DFT results

Within r2SCAN+rVV10//rev-vdW-DF2, the reaction Mo(N(CH3)2)4* → Mo(CH3NCH2)(N(CH3)2)3* + H* on Mo(110) precovered with 4.6 NH per nm² (1.75 nm² cell) (remark: the same calculation in rev-vdW-DF2 missed its lab check on clean surfaces' barriers) is found to have an activation energy (E<sub>a</sub>) relative to the adsorbed reactant state of 0.45 eV, an E<sub>a</sub>,app (from the gas-phase reactant) of -2.72 eV and a ΔE<sub>a</sub>,app (covered − clean), with gas-phase reference states of 1.25 eV.
the reaction Me-amd* → CH3NC(CH3)NCH2* + H* on Ru(0001) (Me-amd: N,N'-dimethylacetamidinate) was studied in RPBE//rev-vdW-DF2, where its activation energy (E<sub>a</sub>) relative to the adsorbed reactant state equals 0.51 eV.